First-principles data

- SiO2(101) (α-cristobalite, single SiOH: 4.9 nm⁻²), C atom (in C12H31MoN4; bonded to N and 3 C; C-N 1.48 Å, C-C 1.52 to 1.53 Å) of the adsorbed product of the step O-H* + Mo(NtBu)2(NMe2)2 → O-Mo(NtBu)(NHtBu)(NMe2)2*, coverage 0.61 × 10¹⁴ cm⁻²: r2SCAN ΔSCF on r2SCAN+rVV10 geometries (remark: not checked against measurements; the product may have lower forms) core-level C 1s binding-energy shift (relative to C bonded to N and 3 C in gaseous Mo(NtBu)2(NMe2)2) 0.11 eV, initial-state part of the C 1s shift (relative to C bonded to N and 3 C in gaseous Mo(NtBu)2(NMe2)2) 0.60 eV, final-state (screening) part of the C 1s shift (relative to C bonded to N and 3 C in gaseous Mo(NtBu)2(NMe2)2) -0.49 eV